| compound | symmetry | case | theory | remark | result |
|---|---|---|---|---|---|
| Ga3As2Sb | I-4m2 | (100) surface, 6.2 Å film | GGA-PBEsol | - | average nearest-neighbor distance 2.488 Å; film thickness measured between the outermost atomic centers 4.861 Å; min. internuclear distance 2.442 Å |
| Nb2Te3S | - | nanosheet | r²SCAN | - | average nearest-neighbor distance 2.618 Å; thickness between the outermost atoms 3.989 Å; unit cell dimension a 7.215 Å; b 12.56 Å; average Nb nearest-neighbor distance 2.439 Å |
| orthorhombic HfTiGe2Si2 | F222, no. 22 | (110) face, film thickness 6.5 Å | GGA-PBE | - | average nearest-neighbor distance 2.509 Å; film thickness measured between the outermost atomic centers 6.175 Å; min. internuclear distance 2.435 Å |
| rhombohedral InGaSSe | R3m, no. 160 | nanosheet, 4L | PBE+D3(BJ) | - | average nearest-neighbor distance 2.508 Å; thickness between the outermost atoms 29.02 Å; average spacing between adjacent layers 8.002 Å |
| cubic TaNb3 | Fm-3m, no. 225 | (110) face, film thickness 7.0 Å | GGA-PBE | - | average nearest-neighbor distance 2.811 Å; film thickness measured between the outermost atomic centers 4.588 Å; min. internuclear distance 2.792 Å |
| delta′-niobium nitride | - | (10-10) face, film thickness 10.2 Å | GGA-PBEsol | - | average nearest-neighbor distance 2.147 Å; film thickness measured between the outermost atomic centers 9.001 Å; min. internuclear distance 2.113 Å |
| orthorhombic zinc silicon nitride | Pna2_1, no. 33 | (100) face, film thickness 7.9 Å | r²SCAN | - | average nearest-neighbor distance 1.743 Å; film thickness measured between the outermost atomic centers 6.338 Å; min. internuclear distance 1.637 Å |
| 2H-gallium phosphide | - | (10-10) face, film thickness 13.4 Å | GGA-PBE | - | average nearest-neighbor distance 2.351 Å; film thickness measured between the outermost atomic centers 11.65 Å; min. internuclear distance 2.274 Å |
| orthorhombic GeSiO4 | Pmn2_1, no. 31 | (100) face, film thickness 5.6 Å | GGA-PBEsol | - | average nearest-neighbor distance 1.716 Å; film thickness measured between the outermost atomic centers 5.888 Å; min. internuclear distance 1.672 Å |
| rhombohedral IrAuIn4 | R-3m, no. 166 | (11-20) face, film thickness 4.6 Å | GGA-PBE | - | average nearest-neighbor distance 2.733 Å; film thickness measured between the outermost atomic centers 2.537 Å; min. internuclear distance 2.676 Å |
| trigonal Pt2Se3Te | P3m1, no. 156 | nanosheet, 3L | PBE+D3(BJ) | - | average nearest-neighbor distance 2.567 Å; thickness between the outermost atoms 27.11 Å; average spacing between adjacent layers 9.755 Å |
| marcasite-type iron diphosphide | Pnnm, no. 58 | (010) face, film thickness 8.4 Å | GGA-PBEsol | doubtful | average nearest-neighbor distance 2.188 Å; film thickness measured between the outermost atomic centers 7.209 Å; min. internuclear distance 2.118 Å |